Formula & Space group & Theory & Remark & Result \\
\hline
AgTaB₂O₆ & Pmn2₁ & r²SCAN & - & total magnetic moment per atom 0.0 μB per atom \\
cerium yttrium scandium oxide (CeY₂ScO₆) & P1̄ & r²SCAN+U & - & computed band gap 1.5 eV \\
cesium calcium scandium telluride (CsCaScTe₃) & Cmcm & PBE & - & mean atomic volume 42 Å³/atom \\
Ba3Si4H2 & P42/mnm & DD-RSH-CAM with spin-orbit coupling & - & computed band gap 1.2 eV \\
NiFeOF₃ & P2₁ & r²SCAN+U & - & mean atomic volume 11 Å³/atom \\
strontium calcium antimonide (SrCaSb) & P4/nmm & r²SCAN+rVV10 & - & ΔH_f -1.1 eV atom⁻¹ \\
K4Mn3O8 & Pn-3m & r²SCAN+U & the magnetic order is undecided & total magnetic moment per atom 0.2 μB per atom \\
potassium copper arsenide (KCu₂As₄) & Fddd & r²SCAN & - & total magnetic moment per atom 0.0 μB per atom \\
hexagonal NiSe & P63/mmc & r²SCAN & - & G-modulus 42 GPa; elastic modulus (E) 110 GPa \\
Mn2Fe2NiIr3 & P4mm & r²SCAN & - & total magnetic moment per atom 0.0 μB per atom \\
manganese iron germanide (Mn₂FeGe) & P4/mmm & LDA, by a search for non-collinear orders & - & total magnetic moment allowing for noncollinear order 5.32 μB per formula unit \\
NiInF4 & Amm2 & r²SCAN+U & - & calculated density 4.72 g/cm^3; energy relative to competing phases 163 meV atom⁻¹ \\